Calculated properties

| Crystal | Symmetry | Case | Method | Remark | Surface energy [J/m²] |
|---|---|---|---|---|---|
| ordered Hf0.25Ti0.75Si | Pmc2_1 | (010) facet, 10.1 Å thick film | r²SCAN+rVV10 | - | 2.77 |
| TiSi2C3 | Imm2 | (100) surface, 9.4 Å film | BLYP | doubtful: it includes the strain energy of another functional's geometry | 1.96 |
| Al3 Fe1 Sc4 | P4/mmm | (110) facet, 9.1 Å thick film | DFT-r2SCAN | doubtful: it includes the strain energy of another functional's geometry | 1.48 |
| ordered PbS0.5Te0.5 | R3m | (11-20) facet, 6.4 Å thick film | MS0 | doubtful: it includes the strain energy of another functional's geometry | 0.29 |
| P2 Zn1 | Pna2_1 | (100) facet, 18.4 Å thick film | MACE-MPA-0 (machine-learned potential) | - | 0.58 |
| La3 Ni2 Si3 | Cmcm | (010) facet, 10.9 Å thick film | r²SCAN+rVV10 | - | 1.08 |
| Ge1 Li1 Lu1 Ni1 | F-43m | (110) facet, 6.5 Å thick film | PET-OMat-S (machine-learned potential) | - | 0.90 |
| Ti2Mo2Ru | I4/mmm | (110) surface, 6.5 Å film | r²SCAN+D3(BJ)-ATM | - | 3.01 |
| Al1 Cu1 Ti1 | P-6m2 | (11-20) facet, 8.4 Å thick film | vdW-DF-C09 | doubtful: it includes the strain energy of another functional's geometry | 2.31 |
| Li1 Nb1 Os1 Sn1 | F-43m | (110) facet, 13.4 Å thick film | r²SCAN+D3(BJ)-ATM+SOC | doubtful: it includes the strain energy of another functional's geometry | 2.31 |
| ordered Cd0.4Zn0.6S0.2Te0.8 | R3m | (11-20) facet, 4.3 Å thick film | r²SCAN+rVV10 | - | 0.28 |
| Fe1 Zn2 | Cmcm | (001) facet, 10.5 Å thick film | r²SCAN+rVV10 | doubtful: it includes the strain energy of another functional's geometry | 1.64 |
| Ni2 Sn1 U2 | P4/mbm | (100) facet, 6.7 Å thick film | DFT (LDA) | doubtful: it includes the strain energy of another functional's geometry | 1.93 |
| AgCu3 | P4/nmm | (100) surface, 8.2 Å film | DFT-r2SCAN | - | 1.48 |
| Cu2 Si2 Sr1 | I4/mmm | (100) facet, 4.1 Å thick film | PET-OMat-S (machine-learned potential) | - | 0.94 |
| Au1 Sb1 | R-3m | (11-20) facet, 6.1 Å thick film | DFT-PBEsol | - | 0.83 |